At the r²SCAN+rVV10 level, a 3-atom Mo cluster on bare monoclinic WO3(001) (lowest heaped or upright form) (remark: may include a change of the surface itself; an atom lies within the surface) shows a shortest Mo-Mo internuclear distance in the cluster of 2.27 Å, a shortest adsorbate–O(surface) distance of 2.03 Å, a total Bader charge of the cluster of 3.43 e, a ms of the cluster (Hirshfeld, net) of 0.3 μ_B and an adhesion energy relative to the free cluster frozen in its supported geometry (positive = bound) of 8.73 eV.